Task: estimate the r2SCAN+rVV10 result for NbSe [#194].
Answer: E_form -0.7 eV/atom

Task: estimate the r2SCAN meta-GGA result for BaMgP2O7 [#14].
Answer: E_form -2.9 eV/atom

Q: What does r2SCAN meta-GGA give for Ba2Sb2O7 [#2]?
A: The E_form is -2.1 eV/atom.

Q: What does r2SCAN+rVV10 give for CuBe2GaSe4 [I-42m]?
A: The E_form is -0.7 eV/atom.

Task: estimate the r2SCAN meta-GGA result for Pr2Tb2ScSi4 [P21/c].
Answer: E_form -0.8 eV/atom

Q: What does r2SCAN meta-GGA give for YFe4Al8 [#139]?
A: The E_form is -0.4 eV/atom.

Task: estimate the r2SCAN+rVV10 result for cubic Ca2Sn.
Answer: E_form -0.8 eV/atom

Task: estimate the HSE06 hybrid DFT result for scheelite-type YAsO4 [I41/a].
Answer: E_form -2.5 eV/atom